Crystal  Space group  Case  Theory  Remark  Result
Sb3AsTe3  C2/m  neutral lithium interstitial, supercell of 42 atoms  rVV10  -  density of states within about 0.4 eV of the Fermi energy 0.348 states/eV per atom
La4Sn3  I-43d  -  HSE  -  density of states within about 0.4 eV of the Fermi energy 0.395 states/eV per atom; Voigt–Reuss–Hill shear modulus 30.00 GPa; VRH-averaged elastic modulus E 74.78 GPa; elastic constant C11 102.8 GPa; elastic constant C12 22.20 GPa; elastic constant C44 24.58 GPa
HfTaSe2Te2  P-1  neutral Se-on-Te antisite (next to 1 Hf and 2 Ta), 24-atom cell, from the pure elements  r²SCAN  doubtful: it includes the strain energy of another functional's geometry  E_form -0.84 eV
PdNb2S6  C2/m  chlorine dopant on a sulfur site (site 1 of 3), 1 of 18 replaced  HSEsol  -  density of states within about 0.4 eV of the Fermi energy 0.120 states/eV per atom
PtCu3Zn4  Pmma  -  HSE03  -  density of states within about 0.4 eV of the Fermi energy 0.251 states/eV per atom
MnRuNiGa  F-43m  -  HISS  -  computed bandgap energy 0.00 eV
Sc4Bi4TeSe3  I4mm  -  HSE12s  doubtful: it includes the strain energy of another functional's geometry  ΔE_mix vs. P4/nmm ScBiTe and P4/nmm ScBiSe 14.74 meV/atom
Ti5Sb3(101) surface  I4/mcm  d_slab = 7.2 Å  HSE  -  computed bandgap energy 0.00 eV
titanium disulfide (TiS2)  I41/amd  scandium dopant on a titanium site, 1 of 8 replaced  GGA-PBEsol  -  cell parameter a 6.845 Å; unit-cell edge length c 9.703 Å; mean distance between the dopant and its 6 nearest neighbours 2.527 Å; relative change in mean atomic volume 2.275 %
Cd3Hg2S3Se2  C2  -  GGA-PBEsol  -  compression modulus 57 GPa
PdPt5CoAl2  Fmm2  -  r²SCAN  -  net spin moment 0.28 μ_B/atom
Zn5S2SeTe2  R3m  -  GGA-PBEsol  -  θD^el 268.9 K
Co3PdNi4  R3m  gold dopant on a nickel site (site 3 of 4), 6.25% Au doping  GGA-PBEsol  -  density of states within about 0.4 eV of the Fermi energy 1.238 states/eV per atom; spin polarisation of the electronic states near the Fermi level -63.30 %; total spin magnetic moment of the cell 30.64 μB; largest on-site spin moment 1.825 μB
MgSc2Ir(110) surface  Fm-3m  d_slab = 7.0 Å  v2-sregTM  -  density of states within about 0.2 eV of the Fermi energy 1.015 states/eV per atom
full-Heusler MnCo2Ge  -  -  GGA-PBEsol  -  V/N 11.3 A^3/atom
Ga3AlPSb3  Amm2  Ge substituting for Sb (next to 4 Ga), 1 in 12  r²SCAN  -  computed maximum gap around the Fermi energy 0.290 eV; computed electronic gap between occupied and empty levels 0.000 eV